Q: What does PBEsol give for InScYN₃ (space group No. 156) (remark: doubtful)?
A: The directional harmonic mean hole mass ⟨1/mh*⟩⁻¹ is 0.417 m₀.

Task: estimate the GFN1-xTB (tight binding) result for ordered W₀.₇₅Mo₀.₂₅Se₂ (space group No. 44) (+0.5% biaxial strain in the (001) plane).
Answer: directional harmonic mean hole mass ⟨1/mh*⟩⁻¹ 1.155 m₀

Q: What does PBE give for cubic ZrCaO₃ (remark: doubtful)?
A: The directional harmonic mean hole mass ⟨1/mh*⟩⁻¹ is 1.307 m₀.

Q: What does GLLB-SC give for BiSbS₃ (space group No. 5)?
A: The directional harmonic mean hole mass ⟨1/mh*⟩⁻¹ is 0.685 m₀.

Q: What does PBE+D3(BJ) give for NaLiB2O4 (space group I-4) (-2.4% uniaxial strain along [110])?
A: The directional harmonic mean hole mass ⟨1/mh*⟩⁻¹ is 3.782 m₀, the E(ε) − E(0) is 2.724 meV per atom and the stress along the uniaxial loading direction (positive for tension) is -4.680 GPa.

Q: What does r2SCAN give for AlIn₂N₃ (space group No. 71) (on the lattice of Sc2AlN3)?
A: The directional harmonic mean hole mass ⟨1/mh*⟩⁻¹ is 0.536 m₀, the G_VRH is 161.7 GPa, the E_Hill is 408.6 GPa, the polycrystalline Poisson's ratio ν (Hill average) is 0.263 and the speed of sound (longitudinal, polycrystalline) is 7.965 km s⁻¹.

Q: What does PBEsol give for ordered Ba₀.₅Sr₀.₅HfO₃ (space group No. 123) (+2.4% uniaxial strain along [110], other dimensions held) (remark: doubtful)?
A: The directional harmonic mean hole mass ⟨1/mh*⟩⁻¹ is 1.216 m₀.

Q: What does LDA give for ZnSnO3 (space group R-3) (on the lattice of ZnGeO3) (remark: doubtful)?
A: The directional harmonic mean hole mass ⟨1/mh*⟩⁻¹ is 1.969 m₀.

Task: estimate the PBEsol result for ordered Sn₀.₅Ge₀.₅Si₂N₄ (space group No. 6) (-1% biaxial strain in the (001) plane).
Answer: directional harmonic mean hole mass ⟨1/mh*⟩⁻¹ 1.674 m₀

Q: What does WC give for BeMg3O4 (space group I-42m) (remark: doubtful)?
A: The directional harmonic mean hole mass ⟨1/mh*⟩⁻¹ is 1.008 m₀.

Q: What does PBE give for Hf₂PbSrSe₆ (space group No. 38)?
A: The directional harmonic mean hole mass ⟨1/mh*⟩⁻¹ is 0.262 m₀.

Task: estimate the PBEsol result for ordered BaZr₀.₅Ti₀.₅O₃ (space group No. 123) (at 4 GPa) (remark: doubtful).
Answer: directional harmonic mean hole mass ⟨1/mh*⟩⁻¹ 1.200 m₀

Task: estimate the LDA result for ordered ScAl₀.₅Ga₀.₅O₃ (space group No. 146) (+2.4% biaxial strain in the (0001) plane).
Answer: directional harmonic mean hole mass ⟨1/mh*⟩⁻¹ 0.958 m₀

Task: estimate the SCAN result for ordered InP₀.₃₇₅As₀.₆₂₅ (space group No. 38) (remark: doubtful: the gap is so narrow that the bands may be inverted).
Answer: directional harmonic mean hole mass ⟨1/mh*⟩⁻¹ 0.052 m₀

Task: estimate the r2SCAN result for AlNa₃P₂ (space group No. 15) (-1.5% biaxial strain in the (001) plane).
Answer: directional harmonic mean hole mass ⟨1/mh*⟩⁻¹ 1.518 m₀, E(ε) − E(0) 1.946 meV per atom and mean in-plane normal stress in the tension-positive convention -0.892 GPa

Q: What does WC give for 1:2 ordered perovskite Nb₂MgBa₃O₉ (at 10 GPa)?
A: The directional harmonic mean hole mass ⟨1/mh*⟩⁻¹ is 1.157 m₀.

Q: What does PBEsol give for a sheet of MnI2 (-2% uniaxial strain along a shortest lattice vector)?
A: The directional harmonic mean hole mass ⟨1/mh*⟩⁻¹ is 0.518 m₀, the largest single-site spin moment (m_max) is 4.286 Bohr magnetons, the E(ε) − E(0) is 2.024 meV per atom and the σ2D (uniaxial, tensile positive) is -0.672 N/m.

Q: What does PBE give for ordered Ba₀.₅Ca₀.₅TiO₃ (space group No. 99) (+1.5% biaxial strain in the (001) plane) (remark: doubtful)?
A: The directional harmonic mean hole mass ⟨1/mh*⟩⁻¹ is 1.571 m₀.

Task: estimate the LDA result for Ti₂SnSrO₆ (space group No. 123) (remark: doubtful).
Answer: directional harmonic mean hole mass ⟨1/mh*⟩⁻¹ 0.794 m₀

Task: estimate the LDA result for Sc₂YLaO₆ (space group No. 8) (+0.75% uniaxial strain along [100]).
Answer: directional harmonic mean hole mass ⟨1/mh*⟩⁻¹ 1.715 m₀, E(ε) − E(0) 0.341 meV per atom and stress along the uniaxial loading direction (positive for tension) 1.128 GPa

Task: estimate the r2SCAN result for Pb6SeTe5 (space group P-3m1) (remark: doubtful).
Answer: directional harmonic mean hole mass ⟨1/mh*⟩⁻¹ 0.136 m₀

Task: estimate the PBE+D3 result for ordered Cs₃Cd₀.₅Zn₀.₅Br₅ (space group No. 121) (remark: doubtful).
Answer: directional harmonic mean hole mass ⟨1/mh*⟩⁻¹ 2.725 m₀

Task: estimate the PBEsol+D3(BJ) result for ordered In₀.₅Al₁.₅O₃ (space group No. 146).
Answer: directional harmonic mean hole mass ⟨1/mh*⟩⁻¹ 2.198 m₀

Task: estimate the vdW-DF2 result for NbAlO₄ (space group No. 115) (on the lattice of ScNbO4).
Answer: directional harmonic mean hole mass ⟨1/mh*⟩⁻¹ 1.096 m₀